Simulation summary

Within B2GP-PLYP-D3(BJ)//ωB97X-D3(BJ), the CHF2CFCH2F⁺ + F + 2e⁻ channel in electron ionization of gaseous CHF2CF2CH2F (parent molecule: 1,1,2,2,3-pentafluoropropane) (remark: this method's mean absolute error is over its lab check's limit) is found to have a thermodynamic threshold (T = 0 K) of 13.68 eV. The W_In defect in zinc-blende indium monophosphide (F-43m, No. 216) was studied in r2SCAN+rVV10 (remark: the spin is unsure), where its number of unpaired electrons in the +2 charge state equals 1, its number of unpaired electrons in the +1 charge state equals 2, its local magnetic moment on the W atom in charge state +2, within its PAW sphere equals 0.76 μB and its local magnetic moment on the W atom in charge state +1, within its PAW sphere equals 1.42 μB.